DFT results

DFT-r2SCAN run on Mo-Al compound MoAl₄ [Cm] finished: net spin moment = 0.00 Bohr magnetons per atom